First-principles data

r²SCAN+SOC gives the Vac_Ge[0] defect (next to 3 Pd) in La₂PdCuGe₂ (P-6m2) (vs. pure elements, 24 atoms/cell) (remark: doubtful: the cell's symmetry or starting geometry may have kept it from a lower structure) a ΔEf of 2.5 eV. r²SCAN gives MoWTl₂O₈ (Immm) an optical reflectivity at a wavelength of 589 nm of 11.40 %, a 589 nm refractive index of 1.909, an imaginary part of the refractive index at 589 nm of 0.395, a 193 nm refractive index of 1.452 and an imaginary part of the refractive index at 193 nm of 0.993. TM gives NaGaGeO₄ (I-4) a computed largest spacing between adjacent energy levels near the Fermi level of 3.459 eV and a computed HOMO-LUMO energy gap ΔEHL of 3.459 eV. HSE06 predicts that the (110) surface of W3GeSi5 (I4mm) (4.6 Å film) has a density of electronic states g(E) within roughly 0.2 eV on either side of the Fermi level of 0.551 states/eV per atom.